Computed values

ordered TiTa$_{0.5}$Nb$_{1.5}$ [P$\bar{1}$, No. 2] was studied in GGA-PBEsol, where its bulk modulus equals 161 GPa.

Within GGA-PBEsol, CsTaSBr4 [C2] is found to have a bulk modulus of 9 GPa.

Within PET-OMat-S (machine-learned potential), SrPdIn$_3$Ga [Cm, No. 8] is found to have a bulk modulus of 50 GPa.

Fe$_2$PtPdNi$_2$ [P4/mmm, No. 123] was studied in EAM (force field) (remark: doubtful: it relaxed to a cell whose proportions differ from the given one's by over 8%), where its bulk modulus equals 170 GPa.

Within PET-OMat-S (machine-learned potential), V$_2$Ni$_3$PtSi$_6$ [Fmm2, No. 42] is found to have a bulk modulus of 160 GPa.

NiCuAl$_3$ [P3m1, No. 156] was studied in EAM (force field), where its bulk modulus equals 88 GPa.

FePd$_3$Pt [Cm, No. 8] was studied in EAM (force field), where its bulk modulus equals 219 GPa.

RbNa$_2$Au$_3$Sb$_2$ [R$\bar{3}$m, No. 166] was studied in GGA-PBEsol, where its bulk modulus equals 28 GPa.

Within r²SCAN+D3(BJ), ordered Hf$_{0.5}$Zr$_{0.5}$SnSe$_4$ [P$\bar{1}$, No. 2] is found to have a bulk modulus of 31 GPa.

Cd3HgBeSTe4 [Pm] was studied in PET-OMAD-S (machine-learned potential), where its bulk modulus equals 46 GPa.

Within GGA-PBEsol, Nb$_4$Mo [I4/m, No. 87] is found to have a bulk modulus of 198 GPa.

Zr$_6$VGa$_2$ [P$\bar{6}$2m, No. 189] was studied in r2SCAN meta-GGA (remark: doubtful: it relaxed to a cell whose proportions differ from the given one's by over 8%), where its bulk modulus equals 106 GPa.

TiNb$_2$Cu [P4mm, No. 99] was studied in GGA-PBEsol, where its bulk modulus equals 156 GPa.

Within SevenNet-0 (machine-learned potential), TaNb$_2$W$_2$Mo [Amm2, No. 38] is found to have a bulk modulus of 222 GPa.

Zn3HgSe4 [Cm] was studied in MACE-MPA-0 (machine-learned potential), where its bulk modulus equals 51 GPa.

Co$_4$Ni [I4/m, No. 87] was studied in PET-OMat-S (machine-learned potential), where its bulk modulus equals 169 GPa.

Hf$_2$CuGa [Fm$\bar{3}$m, No. 225] was studied in PET-OMat-S (machine-learned potential), where its bulk modulus equals 127 GPa.

Within r²SCAN+rVV10, InSnCrF6 [P3] (remark: doubtful) is found to have a bulk modulus of 27 GPa.

Within SevenNet-l3i5 (machine-learned potential), CaZrNbVO$_8$ [I$\bar{4}$m2, No. 119] is found to have a bulk modulus of 127 GPa.

NaIrS$_2$ [P$\bar{3}$m1, No. 164] was studied in PET-MAD-S 1.6+D3(BJ) (machine-learned potential), where its bulk modulus equals 78 GPa.

Within PET-OMat-S (machine-learned potential), V3GaO8 [Cm] is found to have a bulk modulus of 149 GPa.

Within r2SCAN meta-GGA, FrYS$_2$ [R$\bar{3}$m, No. 166] is found to have a bulk modulus of 45 GPa.

Within r2SCAN meta-GGA, double perovskite K$_2$LiAlH$_6$ is found to have a bulk modulus of 33 GPa.

Within GGA-PBEsol, Sc4CN [C2/m] is found to have a bulk modulus of 97 GPa.

Ba$_3$As$_2$O$_2$Se$_6$ [P$\bar{3}$m1, No. 164] was studied in r2SCAN meta-GGA, where its bulk modulus equals 29 GPa.

Within r2SCAN meta-GGA, Cs$_5$AuAsP [R3m, No. 160] is found to have a bulk modulus of 18 GPa.

Sr2Pd2Bi3 [C2/m] was studied in GGA-PBEsol, where its bulk modulus equals 55 GPa.

ordered NbW$_{2.5}$Mo$_{2.5}$ [C2/m, No. 12] was studied in GGA-PBEsol, where its bulk modulus equals 282 GPa.

ordered PuSe$_{0.25}$S$_{0.75}$ [Pm$\bar{3}$m, No. 221] was studied in GGA-PBEsol, where its bulk modulus equals 85 GPa.

Within MACE-MPA-0 (machine-learned potential), Co$_2$MoSi$_3$ [R3m, No. 160] is found to have a bulk modulus of 185 GPa.

SrPd$_2$As$_3$P [Imm2, No. 44] was studied in GGA-PBEsol, where its bulk modulus equals 84 GPa.

ordered CdSnP$_{1.5}$As$_{0.5}$ [C2, No. 5] was studied in PET-OMat-S+D3(BJ) (machine-learned potential), where its bulk modulus equals 59 GPa.